{"formula": "tetragonal MgAg₂SiSe₄", "sg": "I4̄2m, #121", "xc": "DFT-HSE06", "cell volume per atom [Å3/atom]": 25.4}
{"formula": "tetragonal MgPt₄ZnSb", "sg": "P4/mmm, #123", "xc": "PET-OMat-S (machine-learned potential)", "remark": "without LO-TO splitting", "maximum zone-center phonon frequency (no LO-TO splitting) [cm⁻¹]": 300}
{"formula": "HgIn4Bi4Se", "sg": "R3m", "xc": "DFT-r2SCAN", "cell volume per atom [Å3/atom]": 36.9}
{"formula": "arsenopyrite-type RuSbS", "xc": "PET-OMAD-S (machine-learned potential)", "remark": "without LO-TO splitting", "maximum zone-center phonon frequency (no LO-TO splitting) [cm⁻¹]": 418}